First-principles data

We ran DFT-PBEsol on random substitution of molybdenum by platinum in cubic Mo [Im-3m, no. 229] (12.0 per 100 lattice sites) and found that its root-mean-square displacement of the atoms from their lattice sites is 0.11 Å and its largest principal strain against the perfect crystal at equal volume (in any cell, uncertain by up to 2 points) is 0.5 %. When randomly placed F atoms on Si sites in NiSi2 [Fm-3m] (2.9 per 100 lattice sites, or 4% of the Si sites) is calculated with DFT-PBEsol (remark: many defects may have changed form on relaxing; not fully relaxed), the root-mean-square displacement of the atoms from their lattice sites is 0.23 Å and the largest principal strain against the perfect crystal at equal volume (in any cell, uncertain by up to 2 points) is 0.9 %.